DFT results

| Compound | Case | Theory | Remark | Result |
|---|---|---|---|---|
| amorphous In2O3 | In atom (bonded to 5 O at 2.07 to 2.21 Å), defect-free, quenched sample 1 | r2SCAN with semicore states | such values missed their lab check, which had only other elements; a learned potential made the glass | C_Q(¹¹⁵In) 161 MHz |
| low-density amorphous structure of InGaZnO4 at 5.53 grams per cubic centimetre | In atom (bonded to 6 O at 2.12 to 2.22 Å), non-defective cell, melt-quench realization 6 | DFT (r2SCAN) | such values missed their lab check, which had only other elements; a learned potential made the glass | C_Q(¹¹⁵In) 142 MHz; EFG asymmetry parameter η 0.77 |
| amorphous phase of In-Ga-Zn-O with 5:1:3 cation stoichiometry | In atom (bonded to 5 O and 1 H; to 5 O without the defect; 2.29 Å from the defect) at interstitial H (charge -1; as H on metal; nearest metals In at 1.8 Å, In at 2.3 Å, In at 2.4 Å, Zn at 2.7 Å and In at 3.4 Å) | DFT (r2SCAN) | such values missed their lab check, which had only other elements; a learned potential made the glass; usually not the lowest form at this charge; includes a lasting rearrangement of the glass | C_Q(¹¹⁵In) 221 MHz; EFG asymmetry parameter η 0.32 |
| amorphous In-Ga-Zn oxide (In:Ga:Zn = 2:1:1) | In atom (neighbours O at 2.05, 2.10, 2.10, 2.14 and 2.26 Å; nearest metal In at 3.07 Å; 2.22 Å from the defect) at an O vacancy (charge +2; the missing O was bonded to 3 In and 1 Zn; nearest metals In at 2.2 Å, In at 2.2 Å, In at 2.4 Å, Zn at 2.9 Å and In at 3.6 Å) | LAK on r2SCAN geometries | such values missed their lab check, which had only other elements; a learned potential made the glass; includes a lasting rearrangement of the glass | C_Q(¹¹⁵In) 460 MHz; EFG asymmetry parameter η 0.38 |
| amorphous phase of In-Ga-Zn-O with 5:1:6 cation stoichiometry | In atom (bonded to 4 O; 3.89 Å from the defect) at an O vacancy (charge +2; the missing O was bonded to 2 In and 1 Ga; nearest metals In at 2.2 Å, Ga at 2.5 Å, Zn at 3.2 Å, Zn at 3.3 Å and In at 3.3 Å) | LAK on r2SCAN geometries | such values missed their lab check, which had only other elements; a learned potential made the glass; includes a lasting rearrangement of the glass; the sign means little, as η is near 1 | C_Q(¹¹⁵In) -182 MHz |
| amorphous phase of In-Ga-Zn-O with 1:1:2 cation stoichiometry | In atom (bonded to 5 O; 3.80 Å from the defect) at interstitial H (charge -1; as H on metal; nearest metals Zn at 1.7 Å, In at 2.0 Å, Zn at 2.5 Å, Ga at 3.1 Å and Zn at 3.1 Å) | HSE06 on r2SCAN geometries | such values missed their lab check, which had only other elements; a learned potential made the glass; usually not the lowest form at this charge; the sign means little, as η is near 1 | C_Q(¹¹⁵In) 194 MHz |
| amorphous In-Zn oxide (In:Zn = 1:2) | In atom (bonded to 6 O; 3.69 Å from the defect) at an O vacancy holding two H (charge +2; as one H on metal and a hydroxyl; the missing O was bonded to 2 In and 2 Zn; nearest metals Zn at 1.9 Å, In at 2.0 Å, In at 2.3 Å, Zn at 3.0 Å and Zn at 3.5 Å) | DFT (r2SCAN) | such values missed their lab check, which had only other elements; a learned potential made the glass | C_Q(¹¹⁵In) 268 MHz; EFG asymmetry parameter η 0.51 |
| amorphous In-Ga-Zn oxide (In:Ga:Zn = 3:1:1) | In atom (bonded to 6 O; 3.24 Å from the defect) at an O vacancy (charge 0; the missing O was bonded to 3 In; nearest metals In at 1.7 Å, In at 1.8 Å, In at 2.2 Å, In at 3.2 Å and Ga at 3.6 Å) | DFT (r2SCAN) | such values missed their lab check, which had only other elements; a learned potential made the glass | C_Q(¹¹⁵In) 207 MHz; EFG asymmetry parameter η 0.47 |
| amorphous In-Ga mixed oxide with a molar In-to-Ga ratio of 1:1 | In atom (bonded to 6 O; 3.76 Å from the defect) at an O vacancy holding two H (charge +2; as one H on metal and a hydroxyl; the missing O was bonded to 1 In and 2 Ga; nearest metals In at 2.0 Å, Ga at 2.2 Å, Ga at 2.2 Å, Ga at 3.2 Å and In at 3.3 Å) | DFT (r2SCAN) | such values missed their lab check, which had only other elements; a learned potential made the glass; the structure isn't a minimum in HSE06; the sign means little, as η is near 1 | C_Q(¹¹⁵In) 216 MHz; EFG asymmetry parameter η 0.91 |
| amorphous phase of In-Ga-Zn-O with 4:2:3 cation stoichiometry | In atom (with a share of the trapped electrons; neighbours O at 2.12, 2.23 and 2.30 Å; nearest metal In at 2.99 Å; 3.58 Å from the defect) at an O vacancy holding one H (charge -1; as H on metal; the missing O was bonded to 1 In, 1 Ga and 2 Zn; nearest metals Ga at 1.7 Å, Zn at 2.1 Å, In at 2.5 Å, Zn at 2.9 Å and Zn at 3.5 Å) | DFT (r2SCAN) | such values missed their lab check, which had only other elements; a learned potential made the glass; it may ionize in a larger cell; metals trap two of the electrons, and in HSE06 such forms are almost never as stable as charge +1 | C_Q(¹¹⁵In) 297 MHz; EFG asymmetry parameter η 0.11 |
| amorphous In-Ga-Zn oxide (In:Ga:Zn = 10:1:1) | In atom (bonded to 5 O at 2.08 to 2.17 Å), defect-free, quenched sample 4 | DFT (r2SCAN) | such values missed their lab check, which had only other elements; a learned potential made the glass | C_Q(¹¹⁵In) 189 MHz; EFG asymmetry parameter η 0.79 |
| amorphous phase of In-Ga-Zn-O with 4:1:1 cation stoichiometry | In atom (bonded to 5 O; 3.81 Å from the defect) at interstitial H (charge -1; as H on metal; nearest metals Zn at 1.7 Å, In at 2.1 Å, Ga at 2.2 Å, In at 3.2 Å and In at 3.7 Å) | DFT (r2SCAN) | such values missed their lab check, which had only other elements; a learned potential made the glass; usually not the lowest form at this charge; includes a lasting rearrangement of the glass | C_Q(¹¹⁵In) -388 MHz; EFG asymmetry parameter η 0.40 |
| amorphous phase of In-Ga-Zn-O with 3:1:2 cation stoichiometry | In atom (bonded to 6 O; to 5 O without the defect; 3.45 Å from the defect) at interstitial H (charge -1; as H on metal; nearest metals Zn at 1.7 Å, Zn at 1.7 Å, In at 3.0 Å, In at 3.2 Å and Ga at 3.3 Å) | DFT (r2SCAN) | such values missed their lab check, which had only other elements; a learned potential made the glass; the structure isn't a minimum in HSE06; usually not the lowest form at this charge; includes a lasting rearrangement of the glass | C_Q(¹¹⁵In) 85 MHz; EFG asymmetry parameter η 0.11 |
| amorphous In-Ga mixed oxide with a molar In-to-Ga ratio of 3:1 | In atom (bonded to 6 O; 2.76 Å from the defect) at interstitial H (charge -1; as a hydroxyl; nearest metals In at 2.6 Å, In at 2.8 Å, In at 2.8 Å, In at 2.9 Å and Ga at 3.0 Å) | DFT (r2SCAN) | such values missed their lab check, which had only other elements; a learned potential made the glass; the structure isn't a minimum in HSE06; it may ionize in a larger cell; metals trap two of the electrons, and in HSE06 such forms are almost never as stable as charge +1; includes a lasting rearrangement of the glass | C_Q(¹¹⁵In) -156 MHz; EFG asymmetry parameter η 0.41 |
| amorphous In-Zn mixed oxide with a molar In-to-Zn ratio of 5:1 | In atom (bonded to 6 O; 3.61 Å from the defect) at interstitial H (charge +1; as a hydroxyl; nearest metals In at 2.4 Å, In at 2.5 Å, In at 2.6 Å, In at 2.8 Å and In at 3.3 Å) | DFT (r2SCAN) | such values missed their lab check, which had only other elements; a learned potential made the glass | C_Q(¹¹⁵In) -100 MHz; EFG asymmetry parameter η 0.56 |
| amorphous phase of In-Ga-Zn-O with 1:1:4 cation stoichiometry | In atom (bonded to 5 O at 2.09 to 2.19 Å), non-defective cell, melt-quench realization 3 | r2SCAN with semicore states | such values missed their lab check, which had only other elements; a learned potential made the glass | C_Q(¹¹⁵In) -145 MHz |
| amorphous phase of In-Ga-Zn-O with 1:2:1 cation stoichiometry | In atom (bonded to 5 O; to 6 O without the defect; 3.88 Å from the defect) at an O vacancy holding one H (charge +1; as H on metal; the missing O was bonded to 3 Ga; nearest metals Ga at 1.7 Å, Ga at 2.7 Å, Zn at 3.2 Å, Ga at 3.3 Å and Zn at 3.5 Å) | DFT (r2SCAN) | such values missed their lab check, which had only other elements; a learned potential made the glass | C_Q(¹¹⁵In) 182 MHz; EFG asymmetry parameter η 0.34 |
| amorphous In-Ga-Zn oxide (In:Ga:Zn = 2:1:2) | In atom (bonded to 5 O at 2.09 to 2.27 Å), defect-free, quenched sample 1 | r2SCAN with semicore states | such values missed their lab check, which had only other elements; a learned potential made the glass | C_Q(¹¹⁵In) 330 MHz |
| amorphous In-Ga-Zn oxide (In:Ga:Zn = 2:1:3) | In atom (bonded to 5 O at 2.11 to 2.21 Å), defect-free, quenched sample 2 | LAK on r2SCAN geometries | such values missed their lab check, which had only other elements; a learned potential made the glass | C_Q(¹¹⁵In) -111 MHz |
| amorphous In-Ga mixed oxide with a molar In-to-Ga ratio of 2:1 | In atom (bonded to 4 O; to 5 O without the defect; 3.05 Å from the defect) at interstitial H (charge -1; as a hydroxyl; nearest metals Ga at 2.4 Å, In at 2.5 Å, Ga at 2.6 Å, In at 2.6 Å and In at 2.7 Å) | DFT (r2SCAN) | such values missed their lab check, which had only other elements; a learned potential made the glass; metals trap two of the electrons, and in HSE06 such forms are almost never as stable as charge +1 | C_Q(¹¹⁵In) -183 MHz; EFG asymmetry parameter η 0.77 |
| amorphous In-Ga-Zn oxide (In:Ga:Zn = 2:3:1) | In atom (neighbours O at 2.10, 2.12, 2.22, 2.25 and 2.64 Å; H at 1.79 Å; nearest metal Ga at 3.25 Å; 1.79 Å from the defect) at interstitial H (charge -1; as H on metal; nearest metals In at 1.8 Å, Ga at 1.8 Å, Zn at 2.8 Å, Ga at 3.0 Å and In at 3.1 Å) | DFT (r2SCAN) | such values missed their lab check, which had only other elements; a learned potential made the glass; usually not the lowest form at this charge | C_Q(¹¹⁵In) -295 MHz; EFG asymmetry parameter η 0.17 |